DFT results

reaction S(OH)2(g) + e⁻ → S(OH)⁻(g) + OH(g) by PBE0-D3(BJ)//ωB97X-D3(BJ) (remark: not checked against measurements) → thermochemical threshold energy at 0 K 1.60 eV
a-InGaZnO (In:Ga:Zn = 1:3:2), O atom (bonded to 1 In, 1 Ga and 1 Zn at 1.82 to 2.03 Å), defect-free, melt-quenched sample 1 by LAK on r²SCAN geometries (remark: such values missed their lab check; a learned potential made the glass) → quadrupole coupling C_Q of ¹⁷O 4.97 MHz
the gas-phase dissociation SiH2Ph → SiHPh + H by r²SCAN-D4//ωB97X-D3(BJ) (remark: not checked against measurements) → bond dissociation energy at 0 K 3.04 eV
hydroxylated α-Al2O3(0001), with 15.3 bridging OH per nm², band of the Si-O stretch of O bonded to two Al and Si (mixed with the skeletal bend at Si bonded to three C and O; one mode per cell) at the reacting site after the step O-H* + SiMe3Cl → O-SiMe3* + HCl, 1.4 nm² cell by r²SCAN+rVV10 (remark: the product may have lower forms) → mean length of the stretching bonds 1.658 Å, Cartesian force constant between the bond's two atoms (along the bond) 21.5 eV/Å², share of the named motion in the band 39 %
OH/H-terminated GaAs(110) (one OH on each top-layer Ga, one H on each top-layer As), surface O atom (bonded to H and Ga, and to Hf of the adsorbate; level with the adsorbate-free surface's top heavy atom) beside the adsorbed product of the step O-H* + HfCl4 → O-HfCl3* + HCl, 0.74 nm⁻² coverage by r²SCAN+rVV10 (remark: the surface is metastable, as it has a lower form; the product may have lower forms) → bond length O-H 0.97 Å, bond length O-Ga 1.88 Å, bond length O-Hf (to the adsorbate) 2.25 Å
free-standing (001) slab of tetragonal (P42/nmc) Hf0.5Zr0.5O2 with 4 cation layers, indexed on a 3.6 × 3.6 × 5.2 Å cell, Hf and Zr in alternate planes, in-plane lattice relaxed, with areas as cut, bare by LDA on r²SCAN+rVV10 geometries (remark: not checked against measurements) → energy of the crystal that it was cut from relative to the bulk monoclinic (P21/c) phase 84.5 meV per cation
Mo((CH3)3CN)/Mo(110) by rev-vdW-DF2 (remark: a bond is so stretched that an adsorbate may be little more than its pieces; a ligand is bound by another atom than usual) → shortest bond from adsorbate Mo to surface Mo 2.38 Å, shortest bond from adsorbate N to surface Mo 2.09 Å, longest C-C bond length within the adsorbate 1.54 Å, C-N bond length within the adsorbate 1.49 Å
wurtzite GaN (0001) slab model (space group P63mc, 2 cation layers, no substrate), 2×2 cell, with 1 × (N³⁻ added on the positive face and N³⁻ taken off on the negative face) per 35 Å² cell, faces named by its polarization as cut by r²SCAN+rVV10 (remark: not checked against measurements; the film left that phase as it relaxed, and what it became depends on the search; the phase may yet survive in DFT) → excess stress per face along the cell's 6.37 Å edge (positive if tensile) 1.64 N/m, excess stress per face perpendicular to the cell's 6.37 Å edge (positive if tensile) 1.41 N/m, magnitude of the shear excess stress per face along the cell's 6.37 Å edge 0.19 N/m
gas-phase dissociative ionization e⁻ + MoOCl(OiPr) → MoOCl + OiPr⁺ (rearranged) + 2 e⁻ by r²SCAN-D4//ωB97X-D3(BJ) (remark: not checked against measurements) → thermochemical threshold energy at 0 K 9.82 eV
pristine Ru(0001), full inhibitor layer of dichlorodimethylsilane (bound by SiMe2Cl2 → SiC2H5Cl2* + ½ H2), surface cell area 1.57 nm², 2.5 molecules nm⁻² by r²SCAN+rVV10 (remark: a denser layer of further products may form; a molecule has in effect broken) → diameter of the widest opening once the most weakly held molecule is removed 5.7 Å, fraction of the surface covered by the molecules' van der Waals spheres 0.82, diameter of the widest opening 1.9 Å, mean height of the molecules' top atoms above the surface 5.2 Å
ZB Al0.67Sc0.33N:Mg,O (8.33% of cations replaced by Mg, 8.33% of anions by O), fully relaxed, single Al28Sc16Mg4N44O4 SQS by HSE06 on r²SCAN+rVV10 geometries (remark: this method missed its lab check) → calculated band gap (counting any defect levels) 3.79 eV
amorphous In-Ga mixed oxide with a molar In-to-Ga ratio of 1:1, In atom (bonded to 5 O; 3.61 Å from the defect) at an O vacancy holding one H (charge +1; as H on metal; the missing O was bonded to 1 In and 2 Ga; nearest metals Ga at 1.8 Å, Ga at 2.2 Å, In at 2.5 Å, Ga at 2.8 Å and In at 3.6 Å) by HSE06 on r²SCAN geometries (remark: such values missed their lab check, which had only other elements; a learned potential made the glass) → quadrupole coupling C_Q of ¹¹⁵In 176 MHz
gaseous TeH(NHMe), name: hydrido(methylamido)tellurium by ωB97M-V//ωB97X-D3(BJ) (remark: not checked against measurements) → vertical ionization energy 8.51 eV, adiabatic ionization energy 7.80 eV, adiabatic electron affinity (the anion is in loosely held pieces) 0.52 eV, anion vertical detachment energy (the anion is in loosely held pieces) 2.34 eV
NiAl (Pm-3m), free-standing 1.07 nm diameter [111] nanowire, 38 atoms per repeat, as Al19Ni19 by RPBE on rescaled r²SCAN geometries → density of states at the Fermi level 0.419 states/(eV atom)
the gas-phase dissociative electron attachment e⁻ + C2F5Br → C2F5 + Br⁻, parent molecule: bromopentafluoroethane by PBE0-D3(BJ)//ωB97X-D3(BJ) (remark: not checked against measurements) → thermochemical threshold energy at 0 K -0.44 eV
gaseous GeMe2(iPr)⁻, singlet, anion of: isopropyldimethylgermanium by ωB97X-D3(BJ) → zero-point energy 4.463 eV
cleavage of hydrogen from surface-bound CH3NH, with CH2NH and H both staying adsorbed, on Mo3Si(110) terminated by silicon by harmonic transition-state theory on rev-vdW-DF2 (remark: this method missed its lab check on barriers) → log10 of the forward rate constant in s⁻¹ (200 °C) 2.6, log10 of the forward rate constant in s⁻¹ (300 °C) 4.4, log10 of the forward rate constant in s⁻¹ (400 °C) 5.6, log10 of the backward rate constant in s⁻¹ (300 °C, per site at unit coverages) 9.7
gas-phase dissociative ionization e⁻ + InH3(OMe2) → InH2(OMe2)⁺ + H + 2 e⁻ by PBE0-D3(BJ)//ωB97X-D3(BJ) (remark: not checked against measurements) → thermochemical threshold energy at 0 K 8.58 eV
Cl on O's site in amorphous In-Ga-Zn oxide (In:Ga:Zn = 2:1:1), at an O site originally bonded to Zn at 1.99 Å, Zn at 2.02 Å, In at 2.15 Å, In at 2.17 Å by DD-PBE0 (remark: a learned potential made the glass; not checked against measurements; one site in one model; includes a lasting rearrangement of the glass) → transition level below conduction band (+1/-1) -0.01 eV
Si–N bond cleavage in the silicon nitride cluster model Si(NH2)3-NHSiH3 by two HF molecules in aqueous solution, microsolvated by 3 additional H2O, c(preassociated etchant) = 1 mol/L, associative path by PBE0-D3(BJ)/SMD//B3LYP-D4 (remark: this method missed its lab check; the change with temperature is unreliable; probably overstates the barrier, as another protonated group would leave first; ωB97M-V's Si-N barriers are far below those from measured etch rates) → log10 of the Eyring rate per bond in s⁻¹ (80 °C, 1 mol/L of preassociated etchant) 6.0
amorphous InGaZnO4 of low density (4.75 g/cm³), O atom (bonded to 1 In, 1 Ga and 1 Zn; 3.27 Å from the defect) at interstitial H (charge -1; as a hydroxyl; nearest metals Ga at 2.5 Å, Zn at 2.7 Å, In at 2.8 Å, In at 3.1 Å and In at 3.1 Å) by HSE06 on r²SCAN geometries (remark: such values missed their lab check; a learned potential made the glass; metals trap two of the electrons, and in HSE06 such forms are almost never as stable as charge +1; includes a lasting rearrangement of the glass) → quadrupole coupling C_Q of ¹⁷O 6.05 MHz
amorphous indium gallium oxide (In:Ga = 1:2 in atomic ratio) with interstitial oxygen, site forming a peroxide in charge state 0, one O bonded to Ga (1.83 Å) and In (2.26 Å), the other to two In (2.14 and 2.45 Å) by HSE06 (remark: a learned potential made the glass; not checked against measurements, and a related check on crystals missed; a single hole may be bound too weakly; one site in one model; includes a lasting rearrangement of the glass) → effective correlation energy U -0.66 eV
(101) surface of α-cristobalite SiO2 with an areal chlorine density of 4.9 nm⁻², aniline adsorbed, 1.63 nm² surface unit cell, gas-phase pressure of 10 Pa by transition-state theory on optB88-vdW//r²SCAN+rVV10 (remark: not checked against measurements) → log10 of the equilibrium fractional coverage by the intact molecule, ignoring reactions (250 °C) -7.7
a-InGaZnO (In:Ga:Zn = 2:2:1), O atom (bonded to 1 In, 1 Ga and 2 Zn at 1.83 to 2.21 Å), defect-free, melt-quenched sample 6 by LAK on r²SCAN geometries (remark: such values missed their lab check; a learned potential made the glass) → quadrupole coupling C_Q of ¹⁷O -3.49 MHz
PtGe2 (Pnnm), r2SCAN structure, axes c < a < b by PBEsol + Boltzmann transport with a constant mean free path (remark: the same calculation in r2SCAN missed its lab check) → apparent carrier density from the size of the mean Hall coefficient at 295 K 1.12 ×10²² cm⁻³, Hall mobility at 295 K per nm of mean free path 3.44 cm²/(V s)
4H-SiC, V_Si–As_Si pair, 4H polytype, charge -2, spin 1/2, on the quasi-cubic site of Si and the quasi-cubic site of Si, about C1 symmetry, nucleus: C with 4 Si at 1.88 to 1.90 Å, 2.91 Å from the atom with the most spin by r²SCAN on HSE06 geometries → net spin on the atom (in its Voronoi cell) 0.049 electrons
HfO2 (Pca21), interstitial Ni, in the lowest form on its migration path by HSE06 (remark: not checked against measurements) → relaxation volume (charge +2, Fermi level at the valence band top) 15.3 Å³, relaxation volume (charge +2, Fermi level at the conduction band bottom) 18.1 Å³
antipolar o-Hf0.5Zr0.5O2 (Pbca) with 6.25% Ba cation substitution compensated by 3.12% vacancies on the O sublattice, fully relaxed, single Hf15Zr15Ba2O62 SQS by LDA (remark: not checked against measurements) → shortest edge of the pseudocubic cell 4.962 Å, middle edge of the pseudocubic cell 5.075 Å, longest edge of the pseudocubic cell 5.237 Å
bare TiN(100), C atom (bonded to 3 H and Al; one of 2 alike) of intact adsorbed AlMe2(OiPr), coverage 0.86 per nm² by r²SCAN ΔSCF on r²SCAN+rVV10 geometries (remark: its lab check passed, but had no case like this; the hole is probably overscreened in this small cell) → core-level C 1s binding energy (from the Fermi level, calibrated to one measured line) 284.64 eV
H-terminated Si(110) (one H per surface Si atom), etch step (*Si)(*SiH)2Si(OH) + H2O(g) → (*SiH)2Si(OH)2 + *SiH (H2O breaking the Si-Si back bond), lateral cell size: 1.25 nm² by r²SCAN+rVV10 → change in the cell's outward dipole (at the transition state, from the surface before the step) 0.38 e Å, Hirshfeld charge of the reacting O atom (at the transition state) -0.12 e, Hirshfeld charge of the reacting H atom (at the transition state) 0.12 e, change in the cell's outward dipole (with the products adsorbed, from the surface before the step) 0.11 e Å
hexagonal TaN (P-6m2, no. 187), freestanding 0.44-nm-thick (11-20)-oriented thin film, 3-layer slab at 300 K, current in the [0001] direction by PBEsol on rescaled r²SCAN geometries (remark: not checked against measurements) → ballistic conductance per width 6.01 G₀/nm, ballistic conductance per cross-sectional area 1.06 ×10¹⁵ S/m², ratio to the bulk's ballistic conductance per area 33.2, ratio to the bulk's conductivity (at the same constant relaxation time) 43.6, share of the ballistic conductance in the majority spin channel 56 %
N at the fcc Ir Σ9 (221)[1-10] symmetric tilt GB, most energetically favourable interstice, solute density of one atom per 0.89 nm² by r²SCAN (remark: this method missed its lab check) → segregation energy from an interstitial site in bulk Ir (negative if bound) -1.14 eV